Simulation summary

Na2AuAs (space group Cmcm)
functional: optB88-vdW
formation energy: -0.53 eV atom⁻¹

TiNbN2 (space group I4_1/amd, #141)
functional: PBEsol
formation energy: -1.59 eV atom⁻¹

CrI2 (chromous iodide) (space group Cmc2_1, #36), 2D slab, 1L
functional: LDA
remark: doubtful: it relaxed to a cell whose proportions differ from the given one's by over 8%
formation energy: -0.53 eV atom⁻¹

SbNbO4 (space group Pmn2_1, #31)
functional: MACE-MPA-0+D3(BJ) (machine-learned potential)
formation energy: -2.15 eV atom⁻¹

InGaAl6P6As2 (space group Cm, #8)
functional: r²SCAN
remark: doubtful: it includes the strain energy of another functional's geometry
formation energy: -0.64 eV atom⁻¹

Sn4S5TeSe2 (space group Cm, #8)
functional: SevenNet-l3i5 (machine-learned potential)
formation energy: -0.32 eV atom⁻¹

Y2TeO6 (space group R-3, #148)
functional: PBEsol
formation energy: -2.54 eV atom⁻¹

GaAl4As5 (space group I-4)
functional: LDA
remark: doubtful: it includes the strain energy of another functional's geometry
formation energy: -0.43 eV atom⁻¹

Ti2GeO6 (space group C2, #5)
functional: LDA
remark: doubtful: it includes the strain energy of another functional's geometry
formation energy: -2.73 eV atom⁻¹

Ni3Sb4 (space group C2/m, #12)
functional: PBE
remark: doubtful: it includes the strain energy of another functional's geometry
formation energy: -0.13 eV atom⁻¹

CuGaI2Br2 (space group C2/m)
functional: vdW-DF-cx
formation energy: -0.77 eV atom⁻¹

Li2Au5 (space group C2/m)
functional: PET-OMAD-S (machine-learned potential)
formation energy: -0.26 eV atom⁻¹